When a normal Si-Si bond with added nitrogen near the Si(001)/SiO₂ interface in model 3 (1.6 Å deep in Si, measured from interface 1) is calculated with HSE06 (remark: one site in one model; the defect moves or rebonds away from this site; not checked against measurements), the binding energy of N relative to a free N atom (positive if bound), charge state +1 before and after binding is 7.89 eV, the E_bind (isolated N atom reference, EF = E_VBM(Si), > 0 if bound) is 6.89 eV and the N binding energy with respect to the isolated atom, Fermi energy at the centre of the Si band gap (positive if binding is favourable) is 6.32 eV.

We ran r²SCAN on V_O–N complex near the a-SiO₂/a-InGaZnO₄ interface (within non-crystalline InGaZnO₄, 2.2 Å from interface no. 2) (remark: one site in one model; the defect moves or rebonds away from this site; an unsure charge correction; a lower structure may be missing; the passivant doesn't stay bonded at the defect; includes a wider rearrangement of the stack; not checked against measurements) and found that its N binding energy with EF at the valence band edge of a-InGaZnO₄ (free-atom reference, positive = bound) is 5.50 eV and its binding energy of N relative to a free N atom (positive if bound), Fermi level at midgap of amorphous InGaZnO₄ is 3.36 eV.